Simulation summary

DFT (PBEsol) predicts that LuB<sub>2</sub>C<sub>2</sub> in #127 (cell and coordinates from the r²SCAN meta-GGA) has a product ρλ of resistivity and mean free path (constant mean free path, along a) of 15.7 ×10⁻¹⁶ Ω m², a product ρλ of resistivity and mean free path (constant mean free path, along c) of 13.7 ×10⁻¹⁶ Ω m² and a product ρλ of resistivity and mean free path (constant mean free path, from the conductivity's mean over directions) of 15.0 ×10⁻¹⁶ Ω m². HSE06 (partly with r²SCAN force constants) + T-matrix and Boltzmann transport gives a Ta<sub>Ga</sub> center in wurtzite gallium nitride (net charge +2 per defect, number density 1 x 10^20/cm^3, scattering by free charge carriers excluded) (remark: the same calculation in r2SCAN missed its lab check on dopants that give free carriers; the defect's scattering is probably a little low; from a small supercell, whose images affect the defect strongly) a mean phonon-defect scattering rate from the force-constant change alone (1 THz) of 0.044 ns⁻¹, a mean phonon-defect scattering rate from the force-constant change alone (1.5 THz) of 0.23 ns⁻¹, a mean phonon-defect scattering rate from the force-constant change alone (2 THz) of 0.71 ns⁻¹, a mean phonon-defect scattering rate from the force-constant change alone (3 THz) of 3.5 ns⁻¹, a mean phonon-defect scattering rate from the force-constant change alone (4 THz) of 11 ns⁻¹ and a mean phonon-defect scattering rate from the force-constant change alone (6 THz) of 33 ns⁻¹. RPBE//rev-vdW-DF2 predicts that the surface reaction NH<sub>2</sub>_ads → NH_ads + H_ads on single-crystal Mo(321) has an activation barrier from the adsorbed reactant of 1.25 eV. RPBE//rev-vdW-DF2 gives the reaction (Cp)* → cyclo[CCHCHCHCH]* + H* on Si-terminated CoSi2(111) (remark: not checked against measurements) a reaction energy (each species adsorbed separately) of -0.15 eV. rev-vdW-DF2 predicts that C<sub>2</sub>H<sub>4</sub>(ads) → CH<sub>2</sub>CH(ads) + H(ads) on tetragonal MoSi<sub>2</sub>(110) (Mo/Si termination) (remark: not checked against measurements) has a reaction energy (each species adsorbed separately) of 0.22 eV. RPBE ΔSCF on r²SCAN+rVV10 geometries predicts that a Ga atom (in C2H5Ga; bonded to C, and to 3 Ru of the surface) of reacted GaEt3 (split into C2H5Ga (on Ru) and 2 × C2H5 (on Ru)) on uncovered (0001) face of ruthenium (at a coverage of 0.99/nm²) (remark: its lab check passed, but had no case like this; its calibration, in a metal, may not carry over; other products may be lower) has a core-level Ga 2p3/2 binding energy (from the Fermi level, calibrated to one measured line) of 1115.97 eV. r²SCAN+rVV10 predicts that one NH3 molecule in amorphous SiO<sub>2</sub> (low density) (transition state with closest guest–host pair H···O at 2.16 Å, in one cell's bottleneck, bounded by a ring of 9 Si plus 9 O and centred 2.26 Å from the nearest atom of the glass without the guest) (remark: the glass is a bond-switching model; a lower path may be missing) has a Bader charge of the molecule of 0.01 e, a longest bond length in the molecule of 1.017 Å, a largest displacement of an atom of the glass of 0.31 Å and a strain energy of the glass of 0.33 eV. hybrid DFT (HSE06) predicts that a regular Si-Ge bond near the interface of SiO2 on Ge(001) (0.2 Å into the amorphous SiO2 from interface 2, total charge 0, reaction: Si-Ge + H2 → Si-H + H-Ge) (remark: one path at one site in one model; not checked against measurements) has an energy of the transition state relative to the neutral site alone and H2 in the gas of 2.28 eV and an energy of the final state relative to the neutral site alone and H2 in the gas of 0.98 eV. ωB97M-V//ωB97X-D3(BJ) gives gaseous Ni(OH)(acac) (name: (acetylacetonato)(hydroxo)nickel) (remark: the singlet is spin-contaminated, so the true gap may differ much) an electronic energy of the singlet relative to the triplet of 0.42 eV. CCSD(T)//ωB97X-D3(BJ) predicts that dissociative ionization of gaseous TaI<sub>3</sub> into TaI<sub>2</sub> + I⁺ + 2 e⁻ by electron impact (remark: not checked against measurements; includes a large, rough spin-orbit shift; a ground state's spin is unsure) has a thermochemical threshold energy at 0 K of 13.53 eV. DFT (r2SCAN) predicts that a Mo atom (bonded to 1 O at 2.00 Å and 10 Mo at 2.57 to 3.18 Å; in the electrode's outer plane) in a stack of monoclinic HfO<sub>2</sub>(010) sandwiched between Mo(110) electrodes with 5.6 additional O atoms/nm² (remark: one small model of the interface) has a Bader charge of Mo (ground state) of 0.40 e. ωB97M-V//ωB97X-D3(BJ) gives InCl<sub>2</sub>(OH<sub>2</sub>)⁺ → H<sub>2</sub>O⁺ + InCl<sub>2</sub> (gas phase) (remark: not checked against measurements) a dissociation energy at 0 K of 5.87 eV. r²SCAN+rVV10 predicts that a 6-atom Mo cluster on bare C54-TiSi2(001) (lowest heaped or upright form) (remark: the thin slab distorts; the surface is metastable, as it has a lower form) has a shortest Mo-Mo distance within the cluster of 2.42 Å, a shortest distance to a surface Si atom of 2.38 Å, a net Bader charge on the cluster of -0.48 e, a net Hirshfeld spin moment on the cluster of 1.0 μB and an adhesion energy against the free cluster frozen in this shape (positive if bound) of 17.59 eV. DFT (r2SCAN) gives Pd<sub>5</sub>InP in #123 (cell and coordinates from the r²SCAN meta-GGA) a ballistic conductance per area (across the (001) plane) of 0.298 ×10¹⁵ S/m², a ballistic conductance per area (across the (100) plane) of 0.218 ×10¹⁵ S/m², a ballistic conductance per area (across the (110) plane) of 0.230 ×10¹⁵ S/m², a ballistic conductance per area (across the (101) plane) of 0.241 ×10¹⁵ S/m² and a ballistic conductance per area (across the (111) plane) of 0.239 ×10¹⁵ S/m². r²SCAN+rVV10 gives a bilayer of H-WSTe (S-W-Te from the bottom) on MoSe2 with its upper layer shifted 5/12 of the cell's long diagonal from AbA AbA stacking (sites lettered from the bottom, anions in capitals, strained to a common lattice, AbA BcB is at 1/3) (remark: not checked against measurements) an energy relative to AbA BcB stacking of 10.22 meV per unit cell, an interlayer spacing between the facing atomic planes of 3.193 Å and an electrostatic potential step (vacuum above minus below) of 1392.2 mV. LAK on r²SCAN geometries predicts that a Ga atom (neighbours O at 1.82, 1.82 and 1.91 Å; nearest metal Ga at 3.13 Å; 1.73 Å from the defect) with the most spin in its sphere at an O vacancy (charge +1; the missing O was bonded to 3 Ga; nearest metals Ga at 1.7 Å, Ga at 2.0 Å, Ga at 2.1 Å, Ga at 2.8 Å and Ga at 3.4 Å) in amorphous In-Ga-Zn-O (In:Ga:Zn = 1:4:1) (remark: a learned potential made the glass; this form is never the stable one in HSE06) has a net s spin on the atom (in its PAW sphere) of 0.105 electrons, a net p spin on the atom (in its PAW sphere) of 0.115 electrons and a net d spin on the atom (in its PAW sphere) of 0.005 electrons.